crystal, case, theory, remark, work function with the adsorbate [eV]
bare Cu(111), "adsorbed product of the step CCTBA → CO* + C11H10Co2O5* (CCTBA dissociates at its Co-C bond), coverage 1.14 per nm²", r2SCAN on r2SCAN+rVV10 geometries, the product may have lower forms, 4.46
"bare, unpassivated (001) surface of the C54 polymorph of TiSi2", "intact adsorbed SiMe3(OMe), adsorbed at a surface density of 0.64 × 10¹⁴ per cm²", r2SCAN on r2SCAN+rVV10 geometries, "the thin slab distorts; the surface is metastable, as it has a lower form; at best metastable, as a reacted form is lower; a bond of the surface opens", 3.12
clean (111) surface of rhodium, "adsorbed product of the step ZnEt* → Zn* + Et* (earlier: ZnEt2 dissociates at its bond to Et), adsorbed at a surface density of 1.01 × 10¹⁴ per cm²", r2SCAN on r2SCAN+rVV10 geometries, the product may have lower forms, 4.31
bare TiN(100), "intact adsorbed AlMeCl2, coverage 0.86 per nm²", r2SCAN on r2SCAN+rVV10 geometries, -, 3.42
clean (111) surface of platinum, "intact adsorbed Hf(NMe2)4, adsorbed at a surface density of 0.94 × 10¹⁴ per cm²", r2SCAN on r2SCAN+rVV10 geometries, -, 4.02
bare Ir(111), "adsorbed product of the step RuO4 → RuO3* + O*, coverage 0.98 per nm²", r2SCAN on r2SCAN+rVV10 geometries, the product may have lower forms, 5.92
"bare, distorted (100) surface of cubic TaN", "intact adsorbed C2H4, adsorbed at a surface density of 0.65 × 10¹⁴ per cm²", r2SCAN on r2SCAN+rVV10 geometries, "the thin slab distorts; the surface is metastable, as it has a lower form", 3.52
clean (110) surface of tantalum, "reacted iPrOH (split into C3H7O (on Ta) and H (on Ta)), adsorbed at a surface density of 0.81 × 10¹⁴ per cm²", r2SCAN on r2SCAN+rVV10 geometries, other products may be lower, 4.12
clean (0001) surface of cobalt, "adsorbed product of the step OMe* → O* + CH3* (earlier: OMe is adsorbed alone), adsorbed at a surface density of 1.19 × 10¹⁴ per cm²", r2SCAN on r2SCAN+rVV10 geometries, the product may have lower forms, 4.77
bare Pd(111), "intact adsorbed acetic acid, coverage 0.95 per nm²", r2SCAN on r2SCAN+rVV10 geometries, -, 4.39
Ru(0001) with 1 ML of H in fcc sites, "reacted SiH2(NEt2)2 (turned into C8H23N2Si (with H from the slab, on Ru)), adsorbed at a surface density of 0.63 × 10¹⁴ per cm²", r2SCAN on r2SCAN+rVV10 geometries, other products may be lower, 3.45
clean (111) surface of aluminum, "intact adsorbed AlMe2(OiPr), adsorbed at a surface density of 0.91 × 10¹⁴ per cm²", r2SCAN on r2SCAN+rVV10 geometries, -, 3.73
"NiSi(010) (clean surface, Pnma indexing, b = shortest axis)", "intact adsorbed Ru(EtCp)2, adsorbed at a surface density of 0.44 × 10¹⁴ per cm²", r2SCAN on r2SCAN+rVV10 geometries, "the thin slab distorts; the surface is metastable, as it has a lower form; partly dissociated, with a bond stretched by over 18%", 4.02
clean (0001) surface of titanium, "reacted acetylacetone (enol) (split into C5H7O (on Ti), O (on Ti) and H (on Ti)), adsorbed at a surface density of 0.84 × 10¹⁴ per cm²", r2SCAN on r2SCAN+rVV10 geometries, other products may be lower, 3.71